Computed values

hybrid DFT (HSE06) gives Hg-site Ga in HgZn2Te3 (No. 5) (1 in 4) a calculated largest energy gap near the Fermi level of 0.381 eV and a calculated energy separation between the highest filled and lowest empty states of 0.000 eV.
hybrid DFT (HSE06) gives Se-site Br in ordered CdS0.5Se0.5 (No. 115) (1 in 8) a calculated largest energy gap near the Fermi level of 1.599 eV and a calculated energy separation between the highest filled and lowest empty states of 0.000 eV.